* BaCu2O2 in I41/amd: PET-OMAD, Reuss's bound at 300 K (on a structure that the potential relaxed and DFT didn't) Reuss-averaged bulk modulus B$_{R}$ at 300 K (ML potential) 68 GPa
* Cs2O in Fd-3m: HSE06 under pressure (with r2SCAN+rVV10's cells and pressures) HSE06 band gap volume deformation potential -4.90 eV, derivative of the minimum direct HSE06 bandgap with respect to ln V -6.11 eV
* NaRu(PO4)2 in R-3: r²SCAN largest local moment 1.50 μB, spontaneous magnetization 0.00 T, energy gain of the FM state over the most stable alternative spin configuration -20 meV per magnetic atom
* Cr2IrB2 in Pnnm: r²SCAN enthalpy of formation -0.35 eV atom⁻¹